Calculated properties

rhombohedral AlF6La in R-3m was studied in r²SCAN, where its energy of formation equals -4.1 eV/atom.
Within PBEsol, Rb4Bi3SbF16 in P1 is found to have a shear modulus of 16 GPa and a Young's modulus of 40 GPa.
cubic NbW3 in Fm-3m was studied in r²SCAN, where its bulk modulus equals 284 GPa.
Within r²SCAN, an antifluorite Be2Si(111) slab is found to have a surface energy of 0.6 J/m2.
Within r2SCAN+U, trigonal O9Ta2V4 in P-3c1 is found to have a largest atomic moment of 2.16 μB, a magnetisation of 0.00 T and a lead of parallel spins over the best other order of -184 meV per magnetic atom.
trigonal AsP2Ru3Ti3 in P3 was studied in r²SCAN, where its energy of formation equals -1.0 eV/atom.
ZnCoS2 in P-4m2 was studied in HSE06, where its calculated band gap equals 3.0 eV.
Within r²SCAN, cubic GeS6Si4 in F-43m is found to have a shear modulus of 27 GPa and a Young's modulus of 66 GPa.